{"compound": "Ti₂GaN(0001) [P6₃/mmc]/Cu₃Al(100) [Pmmn]", "method": "r²SCAN+rVV10", "work of separation W_sep [J m-2]": 4.25, "closest atomic contact across the interface [angstrom]": 2.49, "work function difference (Ti₂GaN minus Cu₃Al) [eV]": -0.0710}
{"compound": "P21/c MoO2(010) on Cmcm ScSi(001)", "method": "r²SCAN+rVV10", "work of separation W_sep [J m-2]": 2.27, "closest atomic contact across the interface [angstrom]": 1.72, "work function difference (MoO₂ minus ScSi) [eV]": 1.02}